Crystal & Case & Theory & Remark & Core-level C 1s binding energy (from the vacuum level of the adsorbate-free surface, calibrated to one measured line) [eV] \\
\hline
SiO₂ (amorphous, Si-CH₃ coverage 4.1 nm⁻²) & C atom (in a molecule with no bond to the surface; bonded to H, C and 2 Co) of intact adsorbed dicobalt hexacarbonyl tert-butylacetylene, coverage = 0.69/nm2 & PBEsol ΔSCF on r2SCAN+rVV10 geometries & its lab check passed, but had no case like this; one small patch, and a learned potential made the glass & 289.27 \\